| Compound | Space group | System | Method | Remark | Result |
|---|---|---|---|---|---|
| InSnI3 | C2/m | - | HSE06 | - | ΔEf -0.6 eV/atom |
| Y3AuAl3Si2 | P31m | - | r2SCAN | - | unit-cell edge length a 6.950 Å; c-axis lattice parameter 4.250 Å |
| Cu2BiSbS2F4 | Amm2, no. 38 | - | PET-MAD-S 1.6 (machine-learned potential) | - | atomic volume 17 Å³ per atom |
| KTlCl4 | I41/a | (001) surface, 11.3 Å film | PBEsol | - | EA 5.1 eV |
| ZnMoN2 | P6_3mc, no. 186 | - | PET-OMat-S (machine-learned potential) | - | ΔEf -0.3 eV/atom |
| VMo3 | Fm-3m, no. 225 | - | PBEsol | - | compression modulus 263 GPa |
| fcc cobalt | - | Be substitutional, 1 in 27 | PBEsol+DMFT | - | highest long-lived on-site d-electron moment in the paramagnetic (PM) phase 0.644 μB; maximum short-time (τ = 0) d-shell moment 1.576 μB |
| Hf2InN | P63/mmc | W substituting for Hf, 1 in 16 | vdW-DF2 | doubtful: it includes the strain energy of another functional's geometry | ΔE_sub 2.7 eV |
| NaLiH2Se2 | Pnn2 | - | r2SCAN | - | ΔEf -0.7 eV/atom |
| La2Rh3Co2B4 | Fmmm | neutral B-on-Co antisite, 33-atom cell | MVS | - | N(E) within ~0.4 eV of EF 0.383 states/eV per atom |
| TaPdNiTe3 | - | neutral Ta vacancy in a sheet, 36-atom cell, from the pure elements | PET-OMat-S (machine-learned potential) | - | ΔEf 2.5 eV |
| Sc6ZnSe5 | C2/m, no. 12 | (010) surface, 17.2 Å film | HISS | - | N(E) within ~0.2 eV of EF 0.316 states/eV per atom |